Simulation summary

When the Be3ZnSTeSe2(010) surface (Cm) (11.4 Å slab) is calculated with r²SCAN+D4, the electron affinity is 3.94 eV.
When the neutral copper vacancy in Li2CuO2 (Immm) (25-atom supercell, referenced to the pure elements) is calculated with GGA-PBE (remark: doubtful: it includes the strain energy of another functional's geometry), the formation energy E_f is 0.83 eV.